Computed values

r²SCAN run on Sn2CaSb (P4/mmm, No. 123), -3% (001) biaxial strain finished: lowest zone-centre optic mode frequency (negative when imaginary) = 43.93 cm⁻¹